Simulation summary

(101̄0) face of AlN whose topmost Al atoms each carry one OH and whose topmost N atoms each carry one H, band of the antisymmetric C-H stretch of CH3 bonded to N (the lower in wavenumber of 2 such; 5 modes per cell) at the reacting site after the step O-H* + Hf(NMe2)4 → O-Hf(NMe2)3* + HNMe2, cell area 0.9 nm² / DFT (PBEsol) (remark: not checked against measurements; the product may have lower forms; rough, from few k-points) / total in-plane IR intensity per cell (both components added): 200 km/mol
α-cristobalite SiO2(101) with 4.9 single silanols per nm², band of the O-H stretch of hydrogen-bonded OH bonded to Si (the higher in wavenumber of 2 such; one mode per cell) at the reacting site after the step O-HfCl3* + HCOOH → O-HfCl2(O2CH)* + HCl (earlier: HfCl4 binds at O-H and loses Cl as HCl), 1.6 nm² cell / rev-vdW-DF2 (remark: not checked against measurements; the product may have lower forms) / IR band intensity per simulation cell (electric field along the surface normal): 160 km/mol
bare α-Al2O3(0001), band of the C-H stretch of CH3 bonded to Si (the lower in wavenumber of 2 such; one mode per cell) at the reacting site after the step SiMe3Cl → SiMe3* + Cl*, 1.4 nm² cell / DFT (PBEsol) (remark: not checked against measurements; other bonds also changed, which the equation doesn't show; the product may have lower forms; rough, from few k-points) / total in-plane IR intensity per cell (both components added): 74 km/mol
clean (111) surface of gold, band of the antisymmetric deformation of CH3 bonded to Si (mixed with the umbrella of CH3 bonded to N; 7 modes per cell) at the reacting site after the step SiMe3(NMe2) → SiMe3* + NMe2*, cell area 1.2 nm² / DFT (PBEsol) (remark: not checked against measurements; the real surface's full reconstruction is left out; the product may have lower forms) / IR band intensity per simulation cell (electric field along the surface normal): 3.2 km/mol
clean (110) surface of molybdenum, band of the antisymmetric deformation of CH3 bonded to three Mo (2 modes per cell) at the reacting site before the step Me* + H* → CH4 (earlier: CH4 dissociates at a bond to H), cell area 1.1 nm² / r2SCAN+rVV10 (remark: not checked against measurements) / IR band intensity per simulation cell (electric field along the surface normal): 2.3 km/mol
β-phase Si₃N₄ (0001) surface with areal densities of 6.0 NH₂/nm² and 6.0 NH/nm², band of the antisymmetric C-H stretch of CH3 bonded to N (the lower in wavenumber of 2 such; 2 modes per cell) at the reacting site after the step N-Hf(NH2)(NMe2)2* + NH3 → N-Hf(NH2)2(NMe2)* + HNMe2 (earlier: Hf(NMe2)4 binds at N-H and loses NMe2 as HNMe2, then NH3 replaces the grafted group's NMe2 with NH2, releasing HNMe2), cell area 1.5 nm² / DFT (PBEsol) (remark: not checked against measurements; another conformer than in r2SCAN+rVV10; the product may have lower forms) / IR band intensity per simulation cell (electric field along the surface normal): 82 km/mol
OH-terminated amorphous InGaZnO₄ (6.9 OH nm⁻²), band of the O-H stretch of OH bonded to Ga (one mode per cell) at the reacting site before the step O-ZrCl3* + H2O → O-ZrCl2(OH)* + HCl (earlier: ZrCl4 binds at O-H and loses Cl as HCl), cell area 1.2 nm² / r2SCAN+rVV10 (remark: not checked against measurements; one small patch, and a learned potential made the glass; other bonds also changed, which the equation doesn't show) / IR band intensity per simulation cell (electric field along the surface normal): 12 km/mol
Si₀.₅Ge₀.₅(100) bearing OH at the Si end and H at the Ge end of each dimer, zigzagging along the dimer row, band of the bend of GeH bonded to Ge and two Si (2 modes per cell) at the reacting site before the step O-H* + Hf(NMe2)4 → O-Hf(NMe2)3* + HNMe2, cell area 1.2 nm² / rev-vdW-DF2 (remark: not checked against measurements; one random arrangement of the alloy) / IR band intensity per simulation cell (electric field along the surface normal): 0.8 km/mol
bare Rh(111), band of the symmetric Rh-C stretch of C bonded to O and three Rh (mixed with the motion of the slab's own bonds; one mode per cell) at the reacting site after the step Ni(CO)4 → Ni(CO)3* + CO*, 1.0 nm² cell / rev-vdW-DF2 (remark: not checked against measurements; the product may have lower forms) / IR band intensity per simulation cell (electric field along the surface normal): 0.0 km/mol
otherwise H-covered Si(110), band of the Si-N stretch of NH2 bonded to Si (one mode per cell) at the reacting site after the step NH3(g) → NH2* + H* (at two bonded surface atoms (bare Si and bare Si)), 1.3 nm² cell / DFT (PBEsol) (remark: not checked against measurements; the product may have lower forms) / IR band intensity per simulation cell (electric field along the surface normal): 6.4 km/mol
Ru(0001) covered by a quarter monolayer of hcp-hollow O in a (2×2) structure, band of the symmetric Ru-C stretch of CH3 bonded to three Ru (one mode per cell) at the reacting site after the step AlMe3 → AlMe2* + Me*, cell area 1.0 nm² / DFT (PBEsol) (remark: not checked against measurements; the product may have lower forms) / IR band intensity per simulation cell (electric field along the surface normal): 0.2 km/mol
hydroxylated m-HfO₂(1̄11) with 2.3 terminal and 2.3 bridging OH groups per nm², band of the antisymmetric Hf-O stretch of O bonded to three Hf and Si (one mode per cell) at the reacting site after the step O-H* + SiH3(NSi2H6) → O-SiH3* + disilazane, cell area 1.3 nm² / rev-vdW-DF2 (remark: not checked against measurements; the product may have lower forms; less sure, as it couples to atoms that were held) / IR band intensity per simulation cell (electric field along the surface normal): 1.2 km/mol
Ir(111), with a quarter layer of O in fcc hollows (2×2), band of the skeletal bend at C bonded to three C and Ru (the 2nd highest in wavenumber of 4 such; one mode per cell) at the reacting site after the step Ru(EtCp)2 → C14H17Ru* + H* (Ru(EtCp)2 dissociates at a C-H bond of an ethyl's CH3), 1.0 nm² cell / DFT (PBEsol) (remark: not checked against measurements; the product may have lower forms) / IR band intensity per simulation cell (electric field along the surface normal): 0.3 km/mol
H–Ge(111) (one Ge–H bond per surface Ge), band of the bend of GeH bonded to three Ge (8 modes per cell) at the reacting site after the step Ge-H* + MoO2Cl2 → Ge-MoO2Cl* + HCl, cell area 1.2 nm² / DFT (PBEsol) (remark: not checked against measurements; the product may have lower forms) / IR band intensity per simulation cell (electric field along the surface normal): 0.2 km/mol
hydroxylated monoclinic ZrO2(-111), with 4.5 bridging OH per nm², band of the Hf-O stretch of O bonded to Hf and two Zr (one mode per cell) at the reacting site after the step O-H* + HfCl4 → O-HfCl3* + HCl, 1.3 nm² cell / DFT (PBEsol) (remark: not checked against measurements; the product may have lower forms; rough, from few k-points) / total in-plane IR intensity per cell (both components added): 220 km/mol